First-principles data

## NaPd3Si2 (space group Imm2)
r²SCAN+SOC results
DOS within ~0.4 eV of EF: 0.226 states/eV per atom